Computed values

compound  space group  system  method  remark  result  experiment
Cd₄Hg₂S₃Se₃  Cm  -  DFT-PBEsol  -  ΔEf -0.46 eV per atom  -
Mg5VO6  C2/m  -  MACE-MPA-0 (machine-learned potential)  -  minimum optical phonon frequency ω_min at the Γ point (imaginary modes negative) 216.2 1/cm  -
HfZr₂Co₃Zn₃In₃  Imm2  +1.5% biaxial strain in the (001) plane  PET-MAD-S 1.6 (machine-learned potential)  -  minimum optical phonon frequency ω_min at the Γ point (imaginary modes negative) 44.63 1/cm  -
Rb₂LiTlI₄  P2/m  -  DFT-HSE06  -  theoretical Eg 3.89 eV  -
Ca₂AgO₆I  R3  +4.5% uniaxial strain along [1-100], other dimensions held  DFT-PBEsol  -  minimum optical phonon frequency ω_min at the Γ point (imaginary modes negative) 64.24 1/cm; average ε∞ 3.876; directionally averaged long-wavelength refractive index 1.969  -
InSbSe₃  Cmc2₁  -1.5% uniaxial strain along [100]  MACE-MPA-0+D3(BJ) (machine-learned potential)  without LO-TO splitting  ω_max(Γ) 214 1/cm  -
chalcopyrite magnesium germanium phosphide  -  -  DFT-r2SCAN  without LO-TO splitting  ω_max(Γ) 389 1/cm  -
ZrIrAuIn  F4̄3m  -  SCAN  -  volume 18.0 Å^3/atom  -
V2AlC MAX phase  P63/mmc  -1.5% biaxial strain in the (11-20) plane, other dimensions held  DFT-HSE06  -  theoretical Eg 0.00 eV  unstrained V2AlC (MAX phase, P63/mmc): band gap 0 eV (a metal, no gap)
Hf₄BN₃  Pm3̄m  -  AM05  -  volume 11.8 Å^3/atom  -
Al5Sb3As2  Cm  -  DFT-HSE06  -  minimum optical phonon frequency ω_min at the Γ point (imaginary modes negative) 64.17 1/cm  -
TaCu₅Al₄  P4/mmm  -  DFT-PBEsol  -  minimum optical phonon frequency ω_min at the Γ point (imaginary modes negative) 69.29 1/cm  -
Ni4InSb  C2/m  -  DFT-r2SCAN  -  minimum optical phonon frequency ω_min at the Γ point (imaginary modes negative) -65.23 1/cm  -
Ir₂Zn₃  R3̄m  -  vdW-DF-C09  -  D(E) averaged from about 0.2 eV below to about 0.2 eV above EF 0.870 states/eV per atom  -
Mn₆GaSn₂Si₃  Cmmm  at 16 GPa  DFT-HSE06  doubtful: the cell isn't fully relaxed  D(E) averaged from about 0.4 eV below to about 0.4 eV above EF 0.356 states/eV per atom; spin polarization P close to the Fermi level -41.83 %; largest local spin magnetic moment μ_spin 2.975 μB  -
CdAlSbSe  R3m  -  PBEsol+D3(BJ)  -  ΔEf -0.29 eV per atom  -